Simulation summary

gaseous MgI(NH2), name: amidoiodomagnesium; binary-encounter-Bethe (BEB) theory on Hartree-Fock orbitals with an ωB97M-V threshold (remark: this method missed its lab check); peak total electron-impact ionization cross section 10.9 Å²
gaseous TeMe(SMe), name: (methanethiolato)(methyl)tellurium; binary-encounter-Bethe (BEB) theory on G0W0 levels//ωB97X-D3(BJ) (remark: this method missed its lab check); peak total electron-impact ionization cross section 16.4 Å²
gaseous B(NH2), name: amidoboron; binary-encounter-Bethe (BEB) theory on Hartree-Fock orbitals with an ωB97M-V threshold (remark: this method missed its lab check); peak total electron-impact ionization cross section 4.62 Å²
gaseous AlCl3(NMe3), name: trichloro(trimethylamine)aluminium; binary-encounter-Bethe (BEB) theory on G0W0 levels//ωB97X-D3(BJ) (remark: this method missed its lab check); peak total electron-impact ionization cross section 23.7 Å²
gaseous GaMe2(O2CH), name: (formato)dimethylgallium; binary-encounter-Bethe (BEB) theory on G0W0 levels//ωB97X-D3(BJ) (remark: this method missed its lab check); peak total electron-impact ionization cross section 14.4 Å²
gaseous Al(OH)2, name: dihydroxoaluminium; binary-encounter-Bethe (BEB) theory on G0W0 levels//ωB97X-D3(BJ) (remark: this method missed its lab check); peak total electron-impact ionization cross section 7.04 Å²
gaseous ZnMe(GeH3), name: (germyl)(methyl)zinc; binary-encounter-Bethe (BEB) theory on Hartree-Fock orbitals with an ωB97M-V threshold (remark: this method missed its lab check); peak total electron-impact ionization cross section 10.7 Å²
gaseous InI3, name: indium triiodide; binary-encounter-Bethe (BEB) theory on G0W0 levels//ωB97X-D3(BJ) (remark: this method missed its lab check); peak total electron-impact ionization cross section 20.3 Å²